With HSE06, we obtain for a zinc atom occupying a cadmium lattice site in cubic Cs$_{2}$CdNiF$_{6}$ (cesium cadmium nickel fluoride) (Fm$\bar{3}$m, No. 225) (1 in 4) (remark: not the ground state) a computed widest gap near the Fermi level of 5.545 eV, a computed gap between filled and empty levels of 5.545 eV, a net spin moment of the cell of 8 μB and a largest spin moment on one atom of 1.813 μB.

With HSE06, we obtain for a sheet of TeSe2 a computed widest gap near the Fermi level of 0.933 eV and a computed gap between filled and empty levels of 0.933 eV.

Calculations on the (010) surface of Ga2Si2O7 (P21/c) (9.4 Å film) with r2SCAN yield a surface energy of 1.21 J/m².

With MACE-MPA-0 (machine-learned potential), we obtain for the (101) surface plane of tetragonal intermetallic Ta$_{2}$Mo$_{3}$ (P4/mmm, No. 123) (12.5 Å film) a surface energy of 3.29 J/m².

Calculations on tetragonal Al$_{2}$SiTe (I$\bar{4}$2d, No. 122) with HSE06 yield a bulk modulus of 59 GPa.

Calculations on a neutral gold monovacancy in cubic intermetallic AuCu$_{7}$ (Fm$\bar{3}$m, No. 225) (32-atom cell, Cu-rich) with HSE06 (remark: doubtful: it includes the strain energy of another functional's geometry) yield a formation energy of 1.14 eV.

Calculations on monoclinic Cu$_{4}$Zn$_{2}$SnPbS$_{8}$ (Pm, No. 6) with SOGGA (remark: doubtful: it includes the strain energy of another functional's geometry) yield an energy of mixing from Cu2ZnSnS4 and Cu2ZnPbS4 in the Pmn21 structure of 1.718 meV/atom.

Calculations on the (100) surface plane of orthorhombic Ag$_{5}$Se$_{2}$S (Imm2, No. 44) (6.6 Å film) with PBEsol (remark: doubtful: the cells may differ in a second way, such as a distortion that only some of them made, so their differences needn't come from the stated change) yield a surface energy of 0.29 J/m².

With rev-vdW-DF2, we obtain for monoclinic HfTi$_{2}$S$_{6}$ (hafnium titanium sulfide) (C2/m, No. 12) a formation energy of -1.54 eV per atom.

With r²SCAN+rVV10, we obtain for cubic intermetallic LiNbFeSn (F$\bar{4}$3m, No. 216) a computed widest gap near the Fermi level of 0.828 eV and a computed gap between filled and empty levels of 0.828 eV.

Calculations on the (001) surface of Sr4RhPt (C2/c) (8.3 Å film) with WC (remark: doubtful: it includes the strain energy of another functional's geometry) yield a surface energy of 0.87 J/m².

With GAM, we obtain for monoclinic Zn$_{5}$S$_{2}$SeTe$_{2}$ (Cm, No. 8) (remark: doubtful: it includes the strain energy of another functional's geometry) a formation energy of -0.45 eV per atom.